Computed values

Crystal & Space group & Theory & Remark & Result \\
\hline
cubic Ra$_{2}$CaPoO$_{6}$ & Fm$\bar{3}$m, cubic & DFT (r2SCAN) & - & ΔE$_{f}$ -2.33 eV/atom \\
orthorhombic CeDyS$_{3}$ & Pnma, orthorhombic & DFT (r2SCAN) & - & d$_{NN}$(Dy–S) 2.74 Å; d$_{NN}$(Ce–S) 2.83 Å \\
monoclinic Cu(VO)$_{2}$(PO$_{4}$)$_{2}$ & P2$_{1}$/c, monoclinic & r2SCAN+U & - & EFG V$_{zz}$ (Cu) -19.6 ×10²¹ V/m²; asymmetry parameter of the electric field gradient at Cu 0.10; size of the Cu NMR quadrupolar coupling C$_{Q}$ 104 MHz; highest nuclear quadrupole resonance frequency of copper 52.2 MHz; EFG V$_{zz}$ (V) 9.49 ×10²¹ V/m²; asymmetry parameter of the electric field gradient at V 0.07 \\
rhombohedral Y$_{2}$PTe & R3m, rhombohedral & r2SCAN+rVV10 & - & reflectance (λ = 450 nm) 31 %; reflectance (λ = 550 nm) 32 %; reflectance (λ = 633 nm) 37 %; reflectance (λ = 650 nm) 36 % \\
monoclinic PdP$_{2}$S$_{6}$ & C2, monoclinic & r2SCAN+rVV10 & - & hole DOS mass m$_{dh}$ 2.9 m₀; valence band effective density of states N$_{v}$ at room temperature 1.3e+20 cm^-3; splitting of the top two valence bands 0.01 eV \\
orthorhombic ScNiRhCu & Pmmm, orthorhombic & DFT (r2SCAN) & metallic, and in good metals electrons carry most of the heat & bulk modulus divided by modulus of rigidity 2.32; P-wave velocity V$_{P}$ 5.57 km s⁻¹; transverse elastic wave velocity v$_{t}$ 2.91 km s⁻¹; mean acoustic wave velocity 3.26 km s⁻¹; Debye temperature θ$_{D}$ 407 K; minimum phonon thermal conductivity 1.1 W/m-K \\
SrLa2Te3 & Immm & r2SCAN+rVV10 & - & g(E$_{F}$) 0.51 per eV per atom \\
RhZn3 & Pm-3m & DFT (r2SCAN) & - & computed VBM–CBM gap 0.00 eV \\
monoclinic LaNi$_{2}$Sn$_{2}$ & P2$_{1}$/m, monoclinic & DFT (r2SCAN) & - & occupation n_5s per Sn atom 1.4; band center ε_5s − E$_{F}$ of occupied Sn states -7.71 eV; occupation n_5p per Sn atom 2.9; band center ε_5p − E$_{F}$ of occupied Sn states -2.89 eV \\
monoclinic C$_{14}$H$_{16}$N$_{2}$O$_{6}$ & P2$_{1}$/c, monoclinic & r2SCAN+rVV10 & - & d$_{NN}$(H–N) 1.02 Å; d$_{NN}$(C–H) 1.08 Å; d$_{NN}$(C–O) 1.21 Å; nearest-neighbour C–C distance 1.39 Å \\
orthorhombic C$_{13}$H$_{8}$I$_{2}$O & Ccc2, orthorhombic & r2SCAN+rVV10 & - & occupation n_5p per I atom 4.9; normalized first moment of the occupied I 5p projected density of states about the VBM -1.37 eV \\
trigonal KP$_{3}$O$_{8}$ & P$\bar{3}$, trigonal & DFT (r2SCAN) & - & volume per atom 12.4 Å3/atom \\